Simulation summary

formula, space group, system, method, remark, CBM effective mass [m_0]
Cu4SO, P-43m, -, DFT-r2SCAN, -, 0.21
orthorhombic SiP2, Pbam, "sheet, 1 layer", PBE+D3(BJ), doubtful, 0.27
Al4YN5, "C2/m, no. 12", -, DFT-PBEsol, -, 0.48
Al2ZnMgSc2O8, "Imm2, no. 44", -, DFT-PBEsol, -, 0.40
Ga2Te2Se, "Cc, no. 9", -, DFT-PBEsol, -, 0.22
TiHfPbSrO6, "Pmm2, no. 25", -, DFT-PBEsol, doubtful, 0.76
Al8P3As2Sb3, "Pm, no. 6", -, vdW-DF-C09, -, 0.29
CdK4AsP, "R3m, no. 160", -, DFT-PBEsol, -, 0.25
In2Al8P5SbAs4, Cm, -, DFT-PBEsol, -, 0.35
In2Ga3BAl2P8, Pm, -, DFT-r2SCAN, -, 0.35
ordered Zr0.5Ti0.5O2, "Pmn21, no. 31", -, DFT-PBE, doubtful, 1.81
Ge2SnSi3N8, "Cm, no. 8", -, DFT-PBE, -, 0.33
Cd3F2Br3Cl, "Fmm2, no. 42", -, optB88-vdW, -, 0.28
copper(I) iodide (CuI), "P3m1, no. 156", "two-dimensional crystal, 2L", r²SCAN+D3(BJ), -, 0.33
ZnBe2Cd2Mg3S8, "P2, no. 3", -, DFT-PBE, -, 0.24
Mo3Se2S4, "P1, no. 1", -, DFT (LDA), doubtful, 0.95
Zn4HfZr3O12, R3, -, DFT-PBEsol, -, 0.46
In2AlSc3N6, "C2/m, no. 12", -, DFT-r2SCAN, -, 0.51
ScIn2Y3Al6N12, P31m, -, AM05, -, 0.26
Zn2MgCdO4, "Amm2, no. 38", -, DFT-PBEsol, -, 0.17
β-lead(II) oxide, "Pbcm, no. 57", "two-dimensional crystal, 2L", r²SCAN+D3(BJ), -, 0.42
AlSc2N3, "C2/m, no. 12", -, LAK, -, 0.37
NbK6SbSe8, "R3, no. 146", -, DFT-r2SCAN, -, 0.62
SnGeSi2O8, "P1, no. 1", -, DFT (LDA), -, 0.65
magnesium metavanadate (MgV2O6), "Amm2, no. 38", -, DFT-r2SCAN, doubtful, 1.98
HfSiN2O, "Cm, no. 8", -, DFT-PBEsol, -, 1.08
ScBiSb2Se3Te3, Pm, -, revTPSS, doubtful, 0.40
PbSiCS, "R3m, no. 160", "two-dimensional crystal, 2L", PBEsol+D3, -, 0.24
CdYO2Br, P21/m, -, DFT-r2SCAN, -, 0.43
LaCsNF, "R3m, no. 160", -, DFT-PBE, -, 0.70
Cd4Zn2Te3S3, C2, -, DFT-PBEsol, -, 0.08
GeSn2Si3N8, "Pm, no. 6", -, DFT-PBEsol, -, 0.33